Computed values

Q: What does HSEsol+SOC give for the (11-20) surface of PdAuIn (R-3m) (4.4 Å film)?
A: The E_vac − EF is 4.48 eV.

Task: estimate the DFT (PBEsol) result for the (11-20) Mo5Ta surface (P-3m1, no. 164) (slab thickness = 4.5 Å).
Answer: E_vac − EF 4.51 eV

Task: estimate the hybrid DFT (HSE06) result for the (010) surface of Sr2HfBiO6 (P21/c) (8.9 Å film) (remark: doubtful: a missing or small moment may come from starting with too little spin, or none).
Answer: E_vac − EF 5.77 eV

Q: What does DFT (PBEsol) give for a (10-10)-oriented slab of CaPbZn (~12 Å thick, outermost Zn replaced by In)?
A: The E_vac − EF is 4.40 eV.

Q: What does hybrid DFT (HSE06) give for the (111) Mn3Rh surface (Pm-3m, no. 221) (slab thickness = 4.1 Å)?
A: The E_vac − EF is 4.99 eV.

Q: What does r2SCAN+SOC give for the (110) CuHfMoTi surface (P4mm, no. 99) (slab thickness = 4.6 Å)?
A: The E_vac − EF is 4.21 eV.

Task: estimate the DFT (r2SCAN) result for the (10-10) Al3AuPt2Zr3 surface (P-62m, no. 189) (slab thickness = 11.8 Å).
Answer: E_vac − EF 3.65 eV

Q: What does DFT (PBEsol) give for the (11-20) NiAs-type ScTe surface (slab thickness = 10.1 Å)?
A: The E_vac − EF is 3.39 eV.

Q: What does DFT (r2SCAN) give for the (100) RhSnY2 surface (P21/m, no. 11) (slab thickness = 5.8 Å)?
A: The E_vac − EF is 3.85 eV.

Task: estimate the DFT (PBEsol) result for a (100)-oriented slab of Al2SrZn2 (~8 Å thick, indexed on the ordered crystal's axes).
Answer: E_vac − EF 3.71 eV

Task: estimate the hybrid DFT (HSE06) result for the (11-20) CNbRuZr surface (P-6m2, no. 187) (slab thickness = 4.7 Å).
Answer: E_vac − EF 3.42 eV

Task: estimate the vdW-DF-cx result for the (110) surface of VRuIrGa (F-43m) (6.4 Å film).
Answer: E_vac − EF 4.62 eV

Q: What does DFT (PBEsol) give for the (110) Cu2GaTi surface (Fm-3m, no. 225) (slab thickness = 8.4 Å)?
A: The E_vac − EF is 4.69 eV.

Q: What does hybrid DFT (HSE06) give for the (100) surface of CaMgAuAl (C2/m) (10.3 Å film)?
A: The E_vac − EF is 2.42 eV.

Q: What does DFT (r2SCAN) give for a (010) film of PtAg3 (about 8 Å thick ({110} on the underlying cubic axes), with Cu for the outermost Ag)?
A: The E_vac − EF is 4.68 eV.

Task: estimate the HSEsol result for a (110) film of CuAl5 (about 9 Å thick ({111} on the underlying cubic axes), with Mg for the outermost Al).
Answer: E_vac − EF 3.78 eV

Task: estimate the DFT (r2SCAN) result for the (110) surface of ScNbCo2 (P4/mmm) (6.4 Å film) (remark: doubtful).
Answer: E_vac − EF 3.95 eV

Task: estimate the r2SCAN+D3(BJ)-ATM result for the (110) TiV2 surface (I4/mmm, no. 139) (slab thickness = 4.3 Å).
Answer: E_vac − EF 4.49 eV

Q: What does DFT (PBEsol) give for the (100) CuLa3 surface (Pnma, no. 62) (slab thickness = 10.5 Å)?
A: The E_vac − EF is 3.06 eV.

Q: What does r2SCAN+rVV10 give for the (100) CGe2Si2 surface (Imm2, no. 44) (slab thickness = 5.4 Å) (remark: doubtful: the cells may differ in a second way, such as a distortion that only some of them made, so their differences needn't come from the stated change)?
A: The E_vac − EF is 4.82 eV.

Task: estimate the rVV10 result for the (10-11) Ir2PdY4 surface (R-3m, no. 166) (slab thickness = 8.2 Å).
Answer: E_vac − EF 3.11 eV

Task: estimate the DFT (PBEsol) result for a (10-10)-oriented slab of Co3SnTa2 (thickness: approx. 13 Å, indexing: ordered cell, substitution: Ni for outermost Co).
Answer: E_vac − EF 4.55 eV

Task: estimate the DFT (LDA) result for the (100) Ge2Ru2Yb surface (I4/mmm, no. 139) (slab thickness = 6.3 Å).
Answer: E_vac − EF 4.51 eV

Task: estimate the DFT (r2SCAN) result for a (10-10)-oriented slab of GaLa6Sn2 (thickness: approx. 7 Å, indexing: ordered cell, substitution: Sc for outermost La).
Answer: E_vac − EF 3.25 eV

Q: What does DFT (PBEsol) give for the (010) GaLa2Ni2 surface (C2/c, no. 15) (slab thickness = 11.0 Å)?
A: The E_vac − EF is 3.04 eV.

Q: What does PBEsol+SOC give for the (110) surface of MnRhSb (F-43m) (4.2 Å film)?
A: The E_vac − EF is 4.36 eV.

Task: estimate the r2SCAN+SOC result for the (001) surface of La4YSe5 (I4/m) (6.0 Å film).
Answer: E_vac − EF 2.67 eV

Task: estimate the r2SCAN+SOC result for the (0001) Ge2Hf surface (P6222, no. 180) (slab thickness = 16.3 Å).
Answer: E_vac − EF 3.82 eV

Task: estimate the vdW-DF2 result for the (110) Pd5TaZn4 surface (P4/mmm, no. 123) (slab thickness = 4.0 Å).
Answer: E_vac − EF 4.79 eV

Q: What does DFT (PBEsol) give for a (110) film of Ba3Ga2 (about 12 Å thick, with Eu for the outermost Ba)?
A: The E_vac − EF is 2.52 eV.

Task: estimate the hybrid DFT (HSE06) result for the (001) MgSe3Y2 surface (I4/mmm, no. 139) (slab thickness = 8.6 Å).
Answer: E_vac − EF 2.10 eV

Task: estimate the HISS result for the (100) surface of W4Mn (I4/m) (6.9 Å film).
Answer: E_vac − EF 4.10 eV